1. ligand-exchange pathway from WH(O)F₃ + BH₃ to WH₂(O)F₂ + BH₂F in the gas phase: transition-state theory with Eckart tunneling on PBE0-D3(BJ)//ωB97X-D3(BJ) (remark: not checked against measurements; in ωB97M-V at 300 °C it's limited by collisions, so only an upper bound; overstated, as the saddle lies below the reactants) log₁₀ of the rate coefficient in cm³ molecule⁻¹ s⁻¹ at 100 °C in the high-pressure limit -9.2, log₁₀ of the rate coefficient in cm³ molecule⁻¹ s⁻¹ at 200 °C in the high-pressure limit -9.2, log₁₀ of the rate coefficient in cm³ molecule⁻¹ s⁻¹ at 300 °C in the high-pressure limit -9.2, log₁₀ of the rate coefficient in cm³ molecule⁻¹ s⁻¹ at 400 °C in the high-pressure limit -9.4
2. the gas-phase protolysis SiBr3Cl + HCl → SiBr2Cl2 + HBr: transition-state theory with Eckart tunneling on r2SCAN-D4//ωB97X-D3(BJ) (remark: the same calculation in ωB97M-V missed its lab check on rates) log₁₀ of the rate coefficient in cm³ molecule⁻¹ s⁻¹ at 100 °C in the high-pressure limit -34.1, log₁₀ of the rate coefficient in cm³ molecule⁻¹ s⁻¹ at 200 °C in the high-pressure limit -29.7, log₁₀ of the rate coefficient in cm³ molecule⁻¹ s⁻¹ at 300 °C in the high-pressure limit -26.7, log₁₀ of the rate coefficient in cm³ molecule⁻¹ s⁻¹ at 400 °C in the high-pressure limit -24.7
3. the gas-phase protolysis InF3 + CH3C(O)OH → In(CH3C(O)O)F2 + HF: transition-state theory with Eckart tunneling on r2SCAN-D4//ωB97X-D3(BJ) (remark: the same calculation in ωB97M-V missed its lab check on rates; in ωB97M-V at 300 °C it's limited by collisions, so only an upper bound; overstated, as the saddle lies below the reactants) log₁₀ of the rate coefficient in cm³ molecule⁻¹ s⁻¹ at 100 °C in the high-pressure limit -9.5, log₁₀ of the rate coefficient in cm³ molecule⁻¹ s⁻¹ at 200 °C in the high-pressure limit -9.4, log₁₀ of the rate coefficient in cm³ molecule⁻¹ s⁻¹ at 300 °C in the high-pressure limit -9.4, log₁₀ of the rate coefficient in cm³ molecule⁻¹ s⁻¹ at 400 °C in the high-pressure limit -9.4
4. gas-phase protolysis Co(EtCp)2 + HI → Co(EtCp)I + EtCpH, EtCpH: 1-ethylcyclopentadiene: transition-state theory with Eckart tunneling on PBE0-D3(BJ)//ωB97X-D3(BJ) (remark: the same calculation in ωB97M-V missed its lab check on rates; needs a change of spin, so may be far slower) log₁₀(k_∞/cm³ molecule⁻¹ s⁻¹) at 100 °C for the quartet pathway -19.2, log₁₀(k_∞/cm³ molecule⁻¹ s⁻¹) at 200 °C for the quartet pathway -17.9, log₁₀(k_∞/cm³ molecule⁻¹ s⁻¹) at 300 °C for the quartet pathway -17.1, log₁₀(k_∞/cm³ molecule⁻¹ s⁻¹) at 400 °C for the quartet pathway -16.5
5. gas-phase reaction WBr₃F₂ + HF → WBr₂F₃ + HBr: transition-state theory with Eckart tunneling on r2SCAN-D4//ωB97X-D3(BJ) (remark: the same calculation in ωB97M-V missed its lab check on rates; overstated, as the saddle lies below the reactants; strong spin-orbit coupling is left out) log₁₀ of the rate coefficient in cm³ molecule⁻¹ s⁻¹ at 100 °C in the high-pressure limit -9.8, log₁₀ of the rate coefficient in cm³ molecule⁻¹ s⁻¹ at 200 °C in the high-pressure limit -10.4, log₁₀ of the rate coefficient in cm³ molecule⁻¹ s⁻¹ at 300 °C in the high-pressure limit -10.9, log₁₀ of the rate coefficient in cm³ molecule⁻¹ s⁻¹ at 400 °C in the high-pressure limit -11.2
6. the gas-phase oxidative addition PtCl2(CO)2 + PH3 → PtH(PH2)Cl2(CO)2: transition-state theory with Eckart tunneling on ωB97M-V//ωB97X-D3(BJ) (remark: this method missed its lab check on rates; may be far slower at low pressure) log₁₀ of the rate coefficient in cm³ molecule⁻¹ s⁻¹ at 100 °C in the high-pressure limit -32.7, log₁₀ of the rate coefficient in cm³ molecule⁻¹ s⁻¹ at 200 °C in the high-pressure limit -28.6, log₁₀ of the rate coefficient in cm³ molecule⁻¹ s⁻¹ at 300 °C in the high-pressure limit -25.9, log₁₀ of the rate coefficient in cm³ molecule⁻¹ s⁻¹ at 400 °C in the high-pressure limit -24.0
7. the gas-phase protolysis Ti(NH2)3F + NH3 → Ti(NH2)4 + HF: transition-state theory with Eckart tunneling on r2SCAN-D4//ωB97X-D3(BJ) (remark: the same calculation in ωB97M-V missed its lab check on rates) log₁₀ of the rate coefficient in cm³ molecule⁻¹ s⁻¹ at 100 °C in the high-pressure limit -26.7, log₁₀ of the rate coefficient in cm³ molecule⁻¹ s⁻¹ at 200 °C in the high-pressure limit -22.9, log₁₀ of the rate coefficient in cm³ molecule⁻¹ s⁻¹ at 300 °C in the high-pressure limit -20.6, log₁₀ of the rate coefficient in cm³ molecule⁻¹ s⁻¹ at 400 °C in the high-pressure limit -19.3
8. gas-phase reaction SnH(CH₃)₃ + H₂ → SnH₂(CH₃)₂ + CH₄: transition-state theory with Eckart tunneling on ωB97M-V//ωB97X-D3(BJ) (remark: this method missed its lab check on rates) log₁₀ of the rate coefficient in cm³ molecule⁻¹ s⁻¹ at 100 °C in the high-pressure limit -48.4, log₁₀ of the rate coefficient in cm³ molecule⁻¹ s⁻¹ at 200 °C in the high-pressure limit -41.5, log₁₀ of the rate coefficient in cm³ molecule⁻¹ s⁻¹ at 300 °C in the high-pressure limit -36.5, log₁₀ of the rate coefficient in cm³ molecule⁻¹ s⁻¹ at 400 °C in the high-pressure limit -32.9
9. gas-phase protolysis RuCp2 + HBr → RuCpBr + CpH: transition-state theory with Eckart tunneling on PBE0-D3(BJ)//ωB97X-D3(BJ) (remark: the same calculation in ωB97M-V missed its lab check on rates) log₁₀ of the rate coefficient in cm³ molecule⁻¹ s⁻¹ at 100 °C in the high-pressure limit -30.5, log₁₀ of the rate coefficient in cm³ molecule⁻¹ s⁻¹ at 200 °C in the high-pressure limit -26.3, log₁₀ of the rate coefficient in cm³ molecule⁻¹ s⁻¹ at 300 °C in the high-pressure limit -23.9, log₁₀ of the rate coefficient in cm³ molecule⁻¹ s⁻¹ at 400 °C in the high-pressure limit -22.2
10. gas-phase abstraction Co(EtCp)2 + OH → Co(cyclo[C(CHCH3)CHCHCHCH])(EtCp) + H2O: transition-state theory with Eckart tunneling on PBE0-D3(BJ)//ωB97X-D3(BJ) (remark: not checked against measurements; overstated, as the saddle lies below the reactants) log₁₀ of the rate coefficient in cm³ molecule⁻¹ s⁻¹ at 100 °C in the high-pressure limit -9.3, log₁₀ of the rate coefficient in cm³ molecule⁻¹ s⁻¹ at 200 °C in the high-pressure limit -9.2, log₁₀ of the rate coefficient in cm³ molecule⁻¹ s⁻¹ at 300 °C in the high-pressure limit -9.3, log₁₀ of the rate coefficient in cm³ molecule⁻¹ s⁻¹ at 400 °C in the high-pressure limit -9.4
11. ligand-exchange pathway from Ti(CH₃)Cl₃ + SiCl₄ to TiCl₄ + SiCl₃CH₃ in the gas phase: transition-state theory with Eckart tunneling on CCSD(T)//ωB97X-D3(BJ) (remark: not checked against measurements; its basis overbinds saddles with such heavy atoms, so the barrier is probably too low) log₁₀ of the rate coefficient in cm³ molecule⁻¹ s⁻¹ at 100 °C in the high-pressure limit -37.0, log₁₀ of the rate coefficient in cm³ molecule⁻¹ s⁻¹ at 200 °C in the high-pressure limit -32.6, log₁₀ of the rate coefficient in cm³ molecule⁻¹ s⁻¹ at 300 °C in the high-pressure limit -29.7, log₁₀ of the rate coefficient in cm³ molecule⁻¹ s⁻¹ at 400 °C in the high-pressure limit -27.6
12. the gas-phase ligand exchange Pt(CH2CHCH2)2 + SiH3N(CH3)2 → Pt(CH2CHCH2)(N(CH3)2) + SiH3CH2CHCH2: transition-state theory with Eckart tunneling on PW6B95-D3(BJ)//ωB97X-D3(BJ) (remark: not checked against measurements) log₁₀ of the rate coefficient in cm³ molecule⁻¹ s⁻¹ at 100 °C in the high-pressure limit -30.3, log₁₀ of the rate coefficient in cm³ molecule⁻¹ s⁻¹ at 200 °C in the high-pressure limit -27.4, log₁₀ of the rate coefficient in cm³ molecule⁻¹ s⁻¹ at 300 °C in the high-pressure limit -25.5, log₁₀ of the rate coefficient in cm³ molecule⁻¹ s⁻¹ at 400 °C in the high-pressure limit -24.1
13. the gas-phase ligand exchange MoBr4 + SiCl4 → MoBr3Cl + SiBrCl3: transition-state theory with Eckart tunneling on PW6B95-D3(BJ)//ωB97X-D3(BJ) (remark: not checked against measurements; a lower saddle may exist) log₁₀ of the rate coefficient in cm³ molecule⁻¹ s⁻¹ at 100 °C in the high-pressure limit -29.4, log₁₀ of the rate coefficient in cm³ molecule⁻¹ s⁻¹ at 200 °C in the high-pressure limit -26.3, log₁₀ of the rate coefficient in cm³ molecule⁻¹ s⁻¹ at 300 °C in the high-pressure limit -24.2, log₁₀ of the rate coefficient in cm³ molecule⁻¹ s⁻¹ at 400 °C in the high-pressure limit -22.7
14. the gas-phase ligand exchange Pt(MeCp)(CH3)3 + TiCl4 → Pt(MeCp)(CH3)2Cl + Ti(CH3)Cl3: transition-state theory with Eckart tunneling on r2SCAN-D4//ωB97X-D3(BJ) (remark: not checked against measurements) log₁₀ of the rate coefficient in cm³ molecule⁻¹ s⁻¹ at 100 °C in the high-pressure limit -39.7, log₁₀ of the rate coefficient in cm³ molecule⁻¹ s⁻¹ at 200 °C in the high-pressure limit -34.7, log₁₀ of the rate coefficient in cm³ molecule⁻¹ s⁻¹ at 300 °C in the high-pressure limit -31.3, log₁₀ of the rate coefficient in cm³ molecule⁻¹ s⁻¹ at 400 °C in the high-pressure limit -29.0
15. ligand-exchange pathway from MoO₂Br₂ + Ga(CH₃)₃ to MoO₂(CH₃)Br + Ga(CH₃)₂Br in the gas phase: transition-state theory with Eckart tunneling on r2SCAN-D4//ωB97X-D3(BJ) (remark: not checked against measurements; overstated, as the saddle lies below the reactants) log₁₀ of the rate coefficient in cm³ molecule⁻¹ s⁻¹ at 100 °C in the high-pressure limit -15.1, log₁₀ of the rate coefficient in cm³ molecule⁻¹ s⁻¹ at 200 °C in the high-pressure limit -15.2, log₁₀ of the rate coefficient in cm³ molecule⁻¹ s⁻¹ at 300 °C in the high-pressure limit -15.2, log₁₀ of the rate coefficient in cm³ molecule⁻¹ s⁻¹ at 400 °C in the high-pressure limit -15.2
16. the gas-phase oxidative addition Rh(EtCp) + CH4 → RhH(EtCp)(CH3): transition-state theory with Eckart tunneling on ωB97M-V//ωB97X-D3(BJ) (remark: this method missed its lab check on rates; needs a change of spin, so may be far slower; may be far slower at low pressure; a path in another spin may be far faster) log10 of the high-pressure rate constant k_∞ (cm³ molecule⁻¹ s⁻¹) on the singlet potential energy surface at T = 100 °C -15.0, log10 of the high-pressure rate constant k_∞ (cm³ molecule⁻¹ s⁻¹) on the singlet potential energy surface at T = 200 °C -14.7, log10 of the high-pressure rate constant k_∞ (cm³ molecule⁻¹ s⁻¹) on the singlet potential energy surface at T = 300 °C -14.5, log10 of the high-pressure rate constant k_∞ (cm³ molecule⁻¹ s⁻¹) on the singlet potential energy surface at T = 400 °C -14.3
17. gas-phase reaction SiHCl₂F + HF → SiCl₂F₂ + H₂: transition-state theory with Eckart tunneling on PW6B95-D3(BJ)//ωB97X-D3(BJ) (remark: the same calculation in ωB97M-V missed its lab check on rates) log₁₀ of the rate coefficient in cm³ molecule⁻¹ s⁻¹ at 100 °C in the high-pressure limit -31.6, log₁₀ of the rate coefficient in cm³ molecule⁻¹ s⁻¹ at 200 °C in the high-pressure limit -27.8, log₁₀ of the rate coefficient in cm³ molecule⁻¹ s⁻¹ at 300 °C in the high-pressure limit -25.2, log₁₀ of the rate coefficient in cm³ molecule⁻¹ s⁻¹ at 400 °C in the high-pressure limit -23.4
18. vapor-phase conversion of SiH(CH₃)₃ and CH₃ into SiH(CH₂)(CH₃)₂ and CH₄ by an abstraction mechanism: transition-state theory with Eckart tunneling on PW6B95-D3(BJ)//ωB97X-D3(BJ) log₁₀ of the rate coefficient in cm³ molecule⁻¹ s⁻¹ at 100 °C in the high-pressure limit -17.4, log₁₀ of the rate coefficient in cm³ molecule⁻¹ s⁻¹ at 200 °C in the high-pressure limit -16.6, log₁₀ of the rate coefficient in cm³ molecule⁻¹ s⁻¹ at 300 °C in the high-pressure limit -15.9, log₁₀ of the rate coefficient in cm³ molecule⁻¹ s⁻¹ at 400 °C in the high-pressure limit -15.4
19. gas-phase reaction SiCl(CH₃)₃ + HI → SiClI(CH₃)₂ + CH₄: transition-state theory with Eckart tunneling on ωB97M-V//ωB97X-D3(BJ) (remark: this method missed its lab check on rates) log₁₀ of the rate coefficient in cm³ molecule⁻¹ s⁻¹ at 100 °C in the high-pressure limit -34.4, log₁₀ of the rate coefficient in cm³ molecule⁻¹ s⁻¹ at 200 °C in the high-pressure limit -30.0, log₁₀ of the rate coefficient in cm³ molecule⁻¹ s⁻¹ at 300 °C in the high-pressure limit -27.1, log₁₀ of the rate coefficient in cm³ molecule⁻¹ s⁻¹ at 400 °C in the high-pressure limit -25.0
20. ligand swap between SiH[N(CH₃)₂]3 and Zn(C₂H₅)₂ in the gas phase, forming Si(CH₂CH₃)[N(CH₃)₂]3 + ZnH(C₂H₅): transition-state theory with Eckart tunneling on ωB97M-V//ωB97X-D3(BJ) (remark: not checked against measurements) log₁₀ of the rate coefficient in cm³ molecule⁻¹ s⁻¹ at 100 °C in the high-pressure limit -31.4, log₁₀ of the rate coefficient in cm³ molecule⁻¹ s⁻¹ at 200 °C in the high-pressure limit -28.4, log₁₀ of the rate coefficient in cm³ molecule⁻¹ s⁻¹ at 300 °C in the high-pressure limit -26.4, log₁₀ of the rate coefficient in cm³ molecule⁻¹ s⁻¹ at 400 °C in the high-pressure limit -25.0
21. ligand-exchange pathway from SiH₂I₂ + SiH(CH₃)₃ to SiH₃I + SiI(CH₃)₃ in the gas phase: transition-state theory with Eckart tunneling on CCSD(T)//ωB97X-D3(BJ) (remark: not checked against measurements; part of the path wasn't followed, so the barrier may be higher; its basis overbinds saddles with such heavy atoms, so the barrier is probably too low) log₁₀ of the rate coefficient in cm³ molecule⁻¹ s⁻¹ at 100 °C in the high-pressure limit -34.9, log₁₀ of the rate coefficient in cm³ molecule⁻¹ s⁻¹ at 200 °C in the high-pressure limit -30.6, log₁₀ of the rate coefficient in cm³ molecule⁻¹ s⁻¹ at 300 °C in the high-pressure limit -27.7, log₁₀ of the rate coefficient in cm³ molecule⁻¹ s⁻¹ at 400 °C in the high-pressure limit -25.7
22. the gas-phase protolysis Ni(CH2CHCH2)Cp + PH3 → Ni(PH2)Cp + CH3CHCH2: transition-state theory with Eckart tunneling on r2SCAN-D4//ωB97X-D3(BJ) (remark: the same calculation in ωB97M-V missed its lab check on rates; needs a change of spin, so may be far slower) log10 of the high-pressure rate constant k_∞ (cm³ molecule⁻¹ s⁻¹) on the singlet potential energy surface at T = 100 °C -20.5, log10 of the high-pressure rate constant k_∞ (cm³ molecule⁻¹ s⁻¹) on the singlet potential energy surface at T = 200 °C -19.0, log10 of the high-pressure rate constant k_∞ (cm³ molecule⁻¹ s⁻¹) on the singlet potential energy surface at T = 300 °C -18.0, log10 of the high-pressure rate constant k_∞ (cm³ molecule⁻¹ s⁻¹) on the singlet potential energy surface at T = 400 °C -17.3
23. gas-phase ligand exchange Mo(CH2CHCH2)Cp(CO)2 + Al(C2H5)3 → Mo(C2H5)Cp(CO)2 + Al(CH2CHCH2)(C2H5)2: transition-state theory with Eckart tunneling on PW6B95-D3(BJ)//ωB97X-D3(BJ) (remark: not checked against measurements) log₁₀ of the rate coefficient in cm³ molecule⁻¹ s⁻¹ at 100 °C in the high-pressure limit -30.3, log₁₀ of the rate coefficient in cm³ molecule⁻¹ s⁻¹ at 200 °C in the high-pressure limit -27.2, log₁₀ of the rate coefficient in cm³ molecule⁻¹ s⁻¹ at 300 °C in the high-pressure limit -25.2, log₁₀ of the rate coefficient in cm³ molecule⁻¹ s⁻¹ at 400 °C in the high-pressure limit -23.8
24. gas-phase reaction RuHF₄ + H₂ → RuH₂F₃ + HF: transition-state theory with Eckart tunneling on ωB97M-V//ωB97X-D3(BJ) (remark: this method missed its lab check on rates; a lower saddle may exist; one step's saddle wasn't found in DFT; needs a change of spin, so may be far slower) log₁₀(k_∞/cm³ molecule⁻¹ s⁻¹) at 100 °C for the quartet pathway -30.3, log₁₀(k_∞/cm³ molecule⁻¹ s⁻¹) at 200 °C for the quartet pathway -27.2, log₁₀(k_∞/cm³ molecule⁻¹ s⁻¹) at 300 °C for the quartet pathway -24.8, log₁₀(k_∞/cm³ molecule⁻¹ s⁻¹) at 400 °C for the quartet pathway -22.9
25. the gas-phase protolysis Ru(C2H5)Cp(CO)2 + CH3CH2OH → Ru(CH3CH2O)Cp(CO)2 + C2H6: transition-state theory with Eckart tunneling on PW6B95-D3(BJ)//ωB97X-D3(BJ) (remark: the same calculation in ωB97M-V missed its lab check on rates) log₁₀ of the rate coefficient in cm³ molecule⁻¹ s⁻¹ at 100 °C in the high-pressure limit -43.8, log₁₀ of the rate coefficient in cm³ molecule⁻¹ s⁻¹ at 200 °C in the high-pressure limit -37.8, log₁₀ of the rate coefficient in cm³ molecule⁻¹ s⁻¹ at 300 °C in the high-pressure limit -33.9, log₁₀ of the rate coefficient in cm³ molecule⁻¹ s⁻¹ at 400 °C in the high-pressure limit -31.1
26. oxidative addition reaction Rh(CH₂CHCH₂)(CO) + SiH₂Cl₂ → Rh(CH₂CHCH₂)(SiH₂Cl)Cl(CO) in the gas phase: transition-state theory with Eckart tunneling on PW6B95-D3(BJ)//ωB97X-D3(BJ) (remark: the same calculation in ωB97M-V missed its lab check on rates; part of the path wasn't followed, so the barrier may be higher; a lower saddle may exist; overstated, as the saddle lies below the reactants; may be far slower at low pressure) log₁₀ of the rate coefficient in cm³ molecule⁻¹ s⁻¹ at 100 °C in the high-pressure limit -9.6, log₁₀ of the rate coefficient in cm³ molecule⁻¹ s⁻¹ at 200 °C in the high-pressure limit -9.7, log₁₀ of the rate coefficient in cm³ molecule⁻¹ s⁻¹ at 300 °C in the high-pressure limit -10.4, log₁₀ of the rate coefficient in cm³ molecule⁻¹ s⁻¹ at 400 °C in the high-pressure limit -11.0
27. gas-phase reaction SiHCl₂OCH₃ + CH₃OH → SiCl₂(OCH₃)₂ + H₂: transition-state theory with Eckart tunneling on ωB97M-V//ωB97X-D3(BJ) (remark: this method missed its lab check on rates) log₁₀ of the rate coefficient in cm³ molecule⁻¹ s⁻¹ at 100 °C in the high-pressure limit -30.6, log₁₀ of the rate coefficient in cm³ molecule⁻¹ s⁻¹ at 200 °C in the high-pressure limit -27.4, log₁₀ of the rate coefficient in cm³ molecule⁻¹ s⁻¹ at 300 °C in the high-pressure limit -25.2, log₁₀ of the rate coefficient in cm³ molecule⁻¹ s⁻¹ at 400 °C in the high-pressure limit -23.6
28. gas-phase ligand exchange Cu(dmap)2 + SiH2Cl2 → CuH(dmap) + SiHCl2OCH(CH2N(CH3)2)(CH3), dmap: 1-dimethylamino-2-propoxide: transition-state theory with Eckart tunneling on ωB97M-V//ωB97X-D3(BJ) (remark: not checked against measurements; overstated, as the saddle lies below the reactants) log₁₀ of the rate coefficient in cm³ molecule⁻¹ s⁻¹ at 100 °C in the high-pressure limit -12.1, log₁₀ of the rate coefficient in cm³ molecule⁻¹ s⁻¹ at 200 °C in the high-pressure limit -13.1, log₁₀ of the rate coefficient in cm³ molecule⁻¹ s⁻¹ at 300 °C in the high-pressure limit -13.7, log₁₀ of the rate coefficient in cm³ molecule⁻¹ s⁻¹ at 400 °C in the high-pressure limit -14.1
29. gas-phase reaction Ti(CH₃)Cl₃ + N₂H₄ → Ti(NH₂NH)Cl₃ + CH₄: transition-state theory with Eckart tunneling on PW6B95-D3(BJ)//ωB97X-D3(BJ) (remark: the same calculation in ωB97M-V missed its lab check on rates) log₁₀ of the rate coefficient in cm³ molecule⁻¹ s⁻¹ at 100 °C in the high-pressure limit -18.0, log₁₀ of the rate coefficient in cm³ molecule⁻¹ s⁻¹ at 200 °C in the high-pressure limit -17.4, log₁₀ of the rate coefficient in cm³ molecule⁻¹ s⁻¹ at 300 °C in the high-pressure limit -17.0, log₁₀ of the rate coefficient in cm³ molecule⁻¹ s⁻¹ at 400 °C in the high-pressure limit -16.6
30. gas-phase ligand exchange Ir(hfac)(CO)2 + SiH2Cl2 → IrCl(CO)2 + SiH2ClOC(CF3)(CHC(CF3)(O)), hfac: hexafluoroacetylacetonate: transition-state theory with Eckart tunneling on ωB97M-V//ωB97X-D3(BJ) (remark: not checked against measurements) log₁₀ of the rate coefficient in cm³ molecule⁻¹ s⁻¹ at 100 °C in the high-pressure limit -28.6, log₁₀ of the rate coefficient in cm³ molecule⁻¹ s⁻¹ at 200 °C in the high-pressure limit -25.9, log₁₀ of the rate coefficient in cm³ molecule⁻¹ s⁻¹ at 300 °C in the high-pressure limit -24.1, log₁₀ of the rate coefficient in cm³ molecule⁻¹ s⁻¹ at 400 °C in the high-pressure limit -22.8
31. gas-phase reaction between Sn(N(CH₃)₂)4 and Al(CH₃)₃ that forms Sn(N(CH₃)₂)3(CH₃) and Al(N(CH₃)₂)(CH₃)₂: transition-state theory with Eckart tunneling on r2SCAN-D4//ωB97X-D3(BJ) (remark: not checked against measurements; overstated, as the saddle lies below the reactants) log₁₀ of the rate coefficient in cm³ molecule⁻¹ s⁻¹ at 100 °C in the high-pressure limit -9.7, log₁₀ of the rate coefficient in cm³ molecule⁻¹ s⁻¹ at 200 °C in the high-pressure limit -10.6, log₁₀ of the rate coefficient in cm³ molecule⁻¹ s⁻¹ at 300 °C in the high-pressure limit -11.4, log₁₀ of the rate coefficient in cm³ molecule⁻¹ s⁻¹ at 400 °C in the high-pressure limit -12.0
32. the gas-phase protolysis TaI5 + HBr → TaBrI4 + HI: transition-state theory with Eckart tunneling on PBE0-D3(BJ)//ωB97X-D3(BJ) (remark: the same calculation in ωB97M-V missed its lab check on rates) log₁₀ of the rate coefficient in cm³ molecule⁻¹ s⁻¹ at 100 °C in the high-pressure limit -13.9, log₁₀ of the rate coefficient in cm³ molecule⁻¹ s⁻¹ at 200 °C in the high-pressure limit -13.8, log₁₀ of the rate coefficient in cm³ molecule⁻¹ s⁻¹ at 300 °C in the high-pressure limit -13.7, log₁₀ of the rate coefficient in cm³ molecule⁻¹ s⁻¹ at 400 °C in the high-pressure limit -13.6